CsCrSe3 (P-1, No. 2) by r2SCAN+rVV10 => DOS effective mass md* of the conduction band 3.6 m_e, effective density of states at the conduction band edge at 300 K 1.7e+20 cm^-3, energy separation to the next conduction band of the same spin 0.14 eV, hole effective mass mh* 3.5 m_e, density of states effective mass of holes 4.9 m_e, effective density of states in the valence band at 300 K 2.7e+20 cm^-3
AlPO4 (C2, No. 5) by r2SCAN => DOS effective mass md* of the conduction band 0.59 m_e, effective density of states at the conduction band edge at 300 K 1.1e+19 cm^-3, energy separation to the next conduction band 0.62 eV, hole effective mass mh* 19 m_e, density of states effective mass of holes 12 m_e, effective density of states in the valence band at 300 K 1e+21 cm^-3
ZnNiTiO(PO4)2 (Pnma, No. 62) by r2SCAN+U => DOS effective mass md* of the conduction band 12 m_e, effective density of states at the conduction band edge at 300 K 9.8e+20 cm^-3, energy separation to the next conduction band of the same spin 0.00 eV, E_CBM(opposite spin) − E_CBM 0.01 eV, hole effective mass mh* 4.1 m_e, density of states effective mass of holes 5.0 m_e
MgMnVF6 (P4_2nm, No. 102) by r2SCAN+U => DOS effective mass md* of the conduction band 0.35 m_e, effective density of states at the conduction band edge at 300 K 5.2e+18 cm^-3, energy separation to the next conduction band of the same spin 1.53 eV, E_CBM(opposite spin) − E_CBM 0.22 eV, density of states effective mass of holes 13 m_e, effective density of states in the valence band at 300 K 1.2e+21 cm^-3
K2LiUSe4 (P2/m, No. 10) by r2SCAN+rVV10 => DOS effective mass md* of the conduction band 7.8 m_e, effective density of states at the conduction band edge at 300 K 5.5e+20 cm^-3, energy separation to the next conduction band of the same spin 0.00 eV, hole effective mass mh* 3.6 m_e, density of states effective mass of holes 5.8 m_e, effective density of states in the valence band at 300 K 3.5e+20 cm^-3
Ba2MgFe2B2P4O18 (P-1, No. 2) by r2SCAN+U => DOS effective mass md* of the conduction band 23 m_e, effective density of states at the conduction band edge at 300 K 2.8e+21 cm^-3, energy separation to the next conduction band of the same spin 0.08 eV, hole effective mass mh* 49 m_e, density of states effective mass of holes 19 m_e, effective density of states in the valence band at 300 K 2.1e+21 cm^-3
La2InGaSe5 (Cmc21) by r2SCAN+rVV10 => DOS effective mass md* of the conduction band 0.45 m_e, effective density of states at the conduction band edge at 300 K 7.6e+18 cm^-3, energy separation to the next conduction band 0.42 eV, hole effective mass mh* 1.1 m_e, density of states effective mass of holes 1.9 m_e, effective density of states in the valence band at 300 K 6.3e+19 cm^-3
Cd2UO5 (C2/c) by r2SCAN => DOS effective mass md* of the conduction band 30 m_e, effective density of states at the conduction band edge at 300 K 4.1e+21 cm^-3, energy separation to the next conduction band 0.00 eV, hole effective mass mh* 2.9 m_e, density of states effective mass of holes 5.2 m_e, effective density of states in the valence band at 300 K 3e+20 cm^-3
Ba2Mn(AsO4)2 (P21/c) by r2SCAN+U => DOS effective mass md* of the conduction band 0.45 m_e, effective density of states at the conduction band edge at 300 K 7.6e+18 cm^-3, energy separation to the next conduction band of the same spin 0.51 eV, density of states effective mass of holes 17 m_e, effective density of states in the valence band at 300 K 1.7e+21 cm^-3, E(VB) − E(VB−1) in the spin channel of the valence-band maximum 0.00 eV
(H3O)2SO4·6H2O (Cc, No. 9) by r2SCAN+rVV10 => DOS effective mass md* of the conduction band 0.55 m_e, effective density of states at the conduction band edge at 300 K 1e+19 cm^-3, energy separation to the next conduction band 1.29 eV, density of states effective mass of holes 25 m_e, effective density of states in the valence band at 300 K 3.1e+21 cm^-3, energy separation between the two highest valence bands 0.00 eV
Cs2PbYbCl6 (Fm-3m, No. 225) by r2SCAN+rVV10 => DOS effective mass md* of the conduction band 1.4 m_e, effective density of states at the conduction band edge at 300 K 4.2e+19 cm^-3, energy separation to the next conduction band 0.43 eV, energy separation between the two highest valence bands 0.00 eV
Ga4SnSb2Se (I-42m, No. 121) by r2SCAN+rVV10 => DOS effective mass md* of the conduction band 0.046 m_e, effective density of states at the conduction band edge at 300 K 2.5e+17 cm^-3, energy separation to the next conduction band 0.64 eV, hole effective mass mh* 0.33 m_e, density of states effective mass of holes 0.47 m_e, effective density of states in the valence band at 300 K 8.1e+18 cm^-3
CsPu2Cl5 (Immm, No. 71) by r2SCAN+rVV10 => DOS effective mass md* of the conduction band 0.60 m_e, effective density of states at the conduction band edge at 300 K 1.2e+19 cm^-3, energy separation to the next conduction band of the same spin 0.13 eV, E_CBM(opposite spin) − E_CBM 0.40 eV, hole effective mass mh* 9.2 m_e, density of states effective mass of holes 8.6 m_e
KLiSbBr6 (P312, No. 149) by r2SCAN+rVV10 => DOS effective mass md* of the conduction band 1.7 m_e, effective density of states at the conduction band edge at 300 K 5.5e+19 cm^-3, energy separation to the next conduction band of the same spin 3.27 eV, hole effective mass mh* 17 m_e, density of states effective mass of holes 17 m_e, effective density of states in the valence band at 300 K 1.7e+21 cm^-3
C2H8N4O3 (P2_1/c, No. 14) by r2SCAN+rVV10 => DOS effective mass md* of the conduction band 4.7 m_e, effective density of states at the conduction band edge at 300 K 2.6e+20 cm^-3, energy separation to the next conduction band 0.00 eV, hole effective mass mh* 7.1 m_e, density of states effective mass of holes 9.3 m_e, effective density of states in the valence band at 300 K 7.1e+20 cm^-3
Rb3KFe2O8 (P-3m1, No. 164) by r2SCAN+U => DOS effective mass md* of the conduction band 13 m_e, effective density of states at the conduction band edge at 300 K 1.1e+21 cm^-3, energy separation to the next conduction band of the same spin 0.05 eV, hole effective mass mh* 14 m_e, density of states effective mass of holes 16 m_e, effective density of states in the valence band at 300 K 1.6e+21 cm^-3
Tl3Ca2UTe6 (C2/m) by r2SCAN+rVV10 => DOS effective mass md* of the conduction band 5.3 m_e, effective density of states at the conduction band edge at 300 K 3.1e+20 cm^-3, energy separation to the next conduction band of the same spin 0.01 eV, hole effective mass mh* 0.72 m_e, density of states effective mass of holes 0.82 m_e, effective density of states in the valence band at 300 K 1.9e+19 cm^-3
Gd[B(OH)4](SO4)·2H2O (P2_1/m, No. 11) by r2SCAN+rVV10 => DOS effective mass md* of the conduction band 39 m_e, effective density of states at the conduction band edge at 300 K 6.2e+21 cm^-3, energy separation to the next conduction band of the same spin 0.00 eV, E_CBM(opposite spin) − E_CBM 1.33 eV, hole effective mass mh* 14 m_e, effective mass of holes within the layers 13 m_e
BaMg2ZnSe4 (Cmcm) by r2SCAN+rVV10 => DOS effective mass md* of the conduction band 0.63 m_e, effective density of states at the conduction band edge at 300 K 1.3e+19 cm^-3, energy separation to the next conduction band 0.10 eV, hole effective mass mh* 0.71 m_e, density of states effective mass of holes 0.98 m_e, effective density of states in the valence band at 300 K 2.4e+19 cm^-3
NpTeO6 (R-3) by r2SCAN => DOS effective mass md* of the conduction band 1.7 m_e, effective density of states at the conduction band edge at 300 K 5.5e+19 cm^-3, energy separation to the next conduction band of the same spin 0.55 eV, density of states effective mass of holes 33 m_e, effective density of states in the valence band at 300 K 4.7e+21 cm^-3, E(VB) − E(VB−1) in the spin channel of the valence-band maximum 0.16 eV
CsFePO4·6H2O (Imm2, No. 44) by r2SCAN+U => DOS effective mass md* of the conduction band 0.33 m_e, effective density of states at the conduction band edge at 300 K 4.7e+18 cm^-3, energy separation to the next conduction band of the same spin 0.30 eV, E_CBM(opposite spin) − E_CBM 0.08 eV, density of states effective mass of holes 24 m_e, effective density of states in the valence band at 300 K 2.9e+21 cm^-3
Rb2LaYTe4 (P2/m) by r2SCAN+rVV10 => DOS effective mass md* of the conduction band 0.94 m_e, effective density of states at the conduction band edge at 300 K 2.3e+19 cm^-3, energy separation to the next conduction band 0.04 eV, hole effective mass mh* 0.67 m_e, density of states effective mass of holes 1.1 m_e, effective density of states in the valence band at 300 K 2.8e+19 cm^-3
Rb2TiBr4F2 (I4/mmm, No. 139) by r2SCAN+rVV10 => DOS effective mass md* of the conduction band 3.9 m_e, effective density of states at the conduction band edge at 300 K 1.9e+20 cm^-3, energy separation to the next conduction band 0.79 eV, hole effective mass mh* 1.2 m_e, density of states effective mass of holes 2.0 m_e, effective density of states in the valence band at 300 K 6.9e+19 cm^-3
C7H12N2O2 (P-1, No. 2) by r2SCAN+rVV10 => DOS effective mass md* of the conduction band 5.2 m_e, effective density of states at the conduction band edge at 300 K 3e+20 cm^-3, energy separation to the next conduction band 0.03 eV, hole effective mass mh* 2.5 m_e, density of states effective mass of holes 6.0 m_e, effective density of states in the valence band at 300 K 3.7e+20 cm^-3